Computed values

compound	case	method	remark	transition level above valence band of amorphous Y2O3 (+2/0) [eV]	transition level below conduction band of amorphous Y2O3 (+2/0) [eV]	transition level above valence band of amorphous SiO2 (+2/0) [eV]	transition level below conduction band of amorphous SiO2 (+2/0) [eV]
an O vacancy near the interface of amorphous Y2O3 on amorphous SiO2	0.2 Å into the amorphous SiO2 from interface 1, at a site bonded to 2 Si + 1 Y	HSE06	one site in one model; not converged with the cell's size; this method missed its lab check	1.36	3.79	2.78	4.70